{"formula": "LaNiGa₂ (131) surface", "sg": "Cmmm, No. 65", "xc": "PET-MAD", "adsorption energy of intact NH₃ from a machine-learned potential, with geometries optimized by the same potential [eV]": -0.92}
{"formula": "SrGeF₆", "sg": "R3̄m, No. 166", "xc": "r2SCAN+U, at the ground state's structure", "estimated E_CBM − E_5d for Eu²⁺ [eV]": -0.38}
{"formula": "FeOCl-type ZrNCl", "xc": "HSE06+D3", "ΔH_f [eV per atom]": -2.00}
{"formula": "ScInP₂S₆", "sg": "P3̄, No. 147", "xc": "HSE06+D3", "calculated bandgap [eV]": 2.47}
{"formula": "ReSi₂", "sg": "P4/mmm, No. 123", "xc": "r2SCAN", "ρ [g/cm3]": 8.91, "cohesive energy per atom [eV per atom]": 5.71, "DOS at the Fermi level [per eV per atom]": 0.504, "lab value": "ReSi2 (phase not stated): density = 10.71 g/cm³ (X-ray)"}
{"formula": "h-BN:C,O,Be (C on B site (0,0) and N site (0,0), O on N site (-1,0), Be on B site (1,0)) at a lattice strain of (+0.7, +0.7)%", "xc": "ΔSCF with r2SCAN (spin-purified singlet)", "ZPL energy [eV]": 3.221}
{"formula": "Sr₃Sn₄S₇", "sg": "Cm, No. 8", "xc": "r2SCAN+rVV10", "ρ [g/cm3]": 4.36, "E_compound − E_competing phases [meV per atom]": 53, "cohesive energy per atom [eV per atom]": 4.26}
{"formula": "Ag₂SbTeO₇", "sg": "Imma, No. 74", "case": "point defect V_O⁰", "xc": "r2SCAN", "vacancy-induced Δμ_tot [Bohr magnetons]": -1.98}